First-principles data

- O interstitial near the amorphous Al₂O₃/amorphous SiO₂ interface, at a depth of 4.7 Å in amorphous Al₂O₃ from interface 1, bonded to 2 Al + 1 O for q = +1 and to 3 Al for q = -2: r²SCAN (remark: one site in one model; the glass itself may hold the carrier; includes a wider rearrangement of the stack; the defect moves or rebonds away from this site; not converged with the cell's size; its depth differs with its charge; the same calculation in HSE06 missed its lab check) 0/-2 CTL referenced to the VBM of amorphous Al₂O₃ 0.97 eV